[MACE-MPA-0 (machine-learned potential)] AuCoV2 in P4/mmm, no. 123 (remark: without LO-TO splitting): top optical phonon = 249 cm⁻¹
[LDA] 1T-nickel ditelluride, ε_biax = +1.5% in the (10-10) plane, all other strains zero (remark: without LO-TO splitting): top optical phonon = 221 cm⁻¹
[CHGNet 0.3.0 (machine-learned potential)] N4O4SbTa3 in Cm, no. 8 (remark: without LO-TO splitting): top optical phonon = 866 cm⁻¹
[EAM (force field)] alpha-cobalt metal in P6_3/mmc, no. 194 (remark: without LO-TO splitting): top optical phonon = 320 cm⁻¹